Computed values

## hydroxylated monoclinic HfO2(001), with 7.6 bridging OH per nm², then modified (OH replaced by Br: 0.9 per nm²), recoil ejection of HfBr from the surface, entire HfBr fragment knocked perpendicularly away from the surface, initially held by 6 Hf–O bonds with its Hf atom 2.44 Å lower than the highest atom, lateral cell area 1.06 nm², 0 K
r2SCAN molecular dynamics results
remark: not checked against measurements; may be off, as the trajectory didn't conserve energy well; it passes close to another atom; the threshold for a recoil of one of its atoms alone could be quite different
threshold recoil energy (at which the Hf leaves as HfBr(OH)3): 16.6 eV

## molybdenum (100) (clean starting surface, added chlorine coverage 10.1 nm⁻²), recoil ejection of Cl from the surface, T = 0 K, cell area A = 0.79 nm², outward recoil ⊥ surface, outermost Cl bound to 2 substrate Mo atoms
r2SCAN molecular dynamics results
remark: this method missed its lab check on differences between elements' cohesive energies; the fragment may still share charge with the slab where its flight was stopped
threshold recoil energy: 3.79 eV
ratio of the threshold recoil energy to the frozen-atom removal energy: 0.98

## alpha-cristobalite SiO₂ (101) (fluorine coverage: 4.9 atoms/nm²), recoil ejection of SiF from the surface, kick 50° from the outward normal at a random open azimuth to the group SiF as a whole, which has 3 Si-O bonds to the surface and whose Si lies 1.45 Å below the highest atom, 1.63 nm² cell at 0 K
r2SCAN molecular dynamics results
remark: not checked against measurements; a weaker kick sends it skimming sideways, and might free it in the end; the threshold for a recoil of one of its atoms alone could be quite different
threshold recoil energy: 29.1 eV
ratio of the threshold recoil energy to the frozen-atom removal energy: 1.80

## initially bare wurtzite ZnO(10-10), then modified (O replaced by 2 F: 6.0 per nm²), recoil ejection of ZnF from the surface, kick along the outward normal to the group ZnF as a whole with ligands that it shared with its neighbours, which has 1 Zn-O, 2 Zn-F and 1 F-Zn bonds to the surface and whose Zn lies 0.75 Å below the highest atom, 1.34 nm² cell at 0 K
r2SCAN molecular dynamics results
remark: not checked against measurements; may be off, as the trajectory didn't conserve energy well; the fragment may still share charge with the slab where its flight was stopped; the threshold for a recoil of one of its atoms alone could be quite different
threshold recoil energy (at which the Zn leaves as ZnF2): 11.8 eV

## rearranged form of amorphous InGaZnO4 with OH, then modified (added HCl: 0.9 per nm²), recoil ejection of Cl from the surface, kick along the outward normal to the Cl atom, which has 1 Cl-In bond to the surface and is outermost, 1.16 nm² cell at 0 K
r2SCAN molecular dynamics results
remark: not checked against measurements; it probably comes clear as an ion, and the cost of making it neutral is counted; a learned potential made the glass
threshold recoil energy: 4.72 eV
ratio of the threshold recoil energy to the frozen-atom removal energy: 1.11

## Si₃N₄(101̄0) (β), bare then modified, 2 N ⟶ 3 O at 3.0 nm⁻², recoil ejection of SiO from the surface, kick along the outward surface normal applied to SiO as a unit, bridging ligands included, 1 Si-N, 2 Si-O and 1 O-Si surface bonds, Si 1.04 Å beneath the topmost atom, 1.32 nm² supercell, T = 0 K
r2SCAN molecular dynamics results
remark: not checked against measurements; it probably has to squeeze past another atom; the threshold for a recoil of one of its atoms alone could be quite different
threshold recoil energy: 20.3 eV
ratio of the threshold recoil energy to the frozen-atom removal energy: 1.32

## copper (100) (clean starting surface, added chlorine coverage 1.0 nm⁻²), recoil ejection of CuCl from the surface, kick along the outward normal to the group CuCl as a whole with ligands that it shared with its neighbours, which has 8 Cu-Cu and 3 Cl-Cu bonds to the surface and whose Cu lies 1.67 Å below the highest atom, 1.01 nm² cell at 0 K
r2SCAN molecular dynamics results
remark: this method missed its lab check on differences between elements' cohesive energies; the threshold for a recoil of one of its atoms alone could be quite different
threshold recoil energy: 4.97 eV
ratio of the threshold recoil energy to the frozen-atom removal energy: 0.97

## Si(111):H (1 H per top Si) + 5.2 HCl/nm², recoil ejection of H from the surface, H atom 2.27 Å below the topmost atom, with 1 H-Si bond to the surface, recoil along the outward surface normal, 1.15 nm² cell, 0 K
r2SCAN molecular dynamics results
remark: this method missed its lab check on differences between elements' cohesive energies
threshold recoil energy: 4.13 eV
ratio of the threshold recoil energy to the frozen-atom removal energy: 1.12